{"formula": "(0001) O1 Sc6 Sn2 surface", "sg": "P-3m1", "case": "20.4 Å thick layer", "xc": "r2SCAN+D3(BJ)-ATM", "electronic DOS in a window of about ±0.2 eV centered on the Fermi energy [states/eV per atom]": 1.172}
{"formula": "(110) Al2 Ba1 Pd1 Pt1 surface", "sg": "Cmme", "case": "8.9 Å thick layer", "xc": "PBEsol", "electronic DOS in a window of about ±0.2 eV centered on the Fermi energy [states/eV per atom]": 0.519}
{"formula": "C4 Hf2 Ti1 W1", "sg": "R3m", "xc": "HSE06", "electronic DOS in a window of about ±0.2 eV centered on the Fermi energy [states/eV per atom]": 0.165}
{"formula": "(001) Al1 Ti8 surface", "sg": "I4/mmm", "case": "5.9 Å thick layer", "xc": "HSE03", "electronic DOS in a window of about ±0.2 eV centered on the Fermi energy [states/eV per atom]": 0.928}
{"formula": "TaMoN", "sg": "Cm", "case": "(010) surface, 5.9 Å film", "xc": "MVS", "remark": "doubtful: the cells may differ in a second way, such as a distortion that only some of them made, so their differences needn't come from the stated change", "electronic DOS in a window of about ±0.2 eV centered on the Fermi energy [states/eV per atom]": 0.530}
{"formula": "Mg3Y3AgZn2", "sg": "P-62m", "xc": "LDA", "electronic DOS in a window of about ±0.2 eV centered on the Fermi energy [states/eV per atom]": 0.937}
{"formula": "(100) Cu1 Mg4 Rh3 surface", "sg": "I4/mmm", "case": "4.4 Å thick layer", "xc": "HISS", "electronic DOS in a window of about ±0.2 eV centered on the Fermi energy [states/eV per atom]": 0.306}
{"formula": "Ag1 C2 Nb4 Sn1", "sg": "P-6m2", "xc": "r2SCAN", "electronic DOS in a window of about ±0.2 eV centered on the Fermi energy [states/eV per atom]": 0.528}
{"formula": "Ag4 La1 Mg5", "sg": "P4/mmm", "xc": "OFR2", "electronic DOS in a window of about ±0.2 eV centered on the Fermi energy [states/eV per atom]": 0.496}
{"formula": "Ag1 Hf1 Zn1", "case": "(10-10) surface slab, around 13 Å in thickness, indices relative to the ordered structure's axes, outermost Ag exchanged for Au", "xc": "optB88-vdW", "electronic DOS in a window of about ±0.2 eV centered on the Fermi energy [states/eV per atom]": 0.643}
{"formula": "(100) In1 Np2 Pt2 surface", "sg": "P4/mbm", "case": "7.6 Å thick layer", "xc": "PBEsol", "remark": "not the ground state", "electronic DOS in a window of about ±0.2 eV centered on the Fermi energy [states/eV per atom]": 3.006, "spin polarisation in the vicinity of the Fermi level [%]": 82.34, "maximum local spin moment [μ_B]": 3.710}
{"formula": "(10-10) Al1 Mg1 Y4 Zn2 surface", "sg": "R-3m", "case": "4.4 Å thick layer", "xc": "HSEsol", "electronic DOS in a window of about ±0.2 eV centered on the Fermi energy [states/eV per atom]": 0.874}
{"formula": "(101) Al1 Ir4 surface", "sg": "I4/m", "case": "9.7 Å thick layer", "xc": "HSE06", "electronic DOS in a window of about ±0.2 eV centered on the Fermi energy [states/eV per atom]": 0.516}
{"formula": "ScSb", "sg": "P63/mmc", "case": "(11-20) surface, 10.2 Å film", "xc": "r2SCAN", "remark": "doubtful", "electronic DOS in a window of about ±0.2 eV centered on the Fermi energy [states/eV per atom]": 0.238}
{"formula": "(11-20) Au1 Si1 Y1 surface", "sg": "P-6m2", "case": "6.4 Å thick layer", "xc": "MS1", "electronic DOS in a window of about ±0.2 eV centered on the Fermi energy [states/eV per atom]": 0.529}
{"formula": "La5NiTe2", "sg": "Pbam", "case": "(010) surface, 12.5 Å film", "xc": "HSE06", "electronic DOS in a window of about ±0.2 eV centered on the Fermi energy [states/eV per atom]": 0.734}